DFT results

We ran detailed balance with unit sticking on rev-vdW-DF2 on CF4 adsorbed on Rh(100) (remark: this method missed its lab check on binding energies) and found that its log10 of the rate constant for desorption in s⁻¹ at 200 °C is 13.4, its log10 of the rate constant for desorption in s⁻¹ at 300 °C is 13.5 and its log10 of the rate constant for desorption in s⁻¹ at 400 °C is 13.5.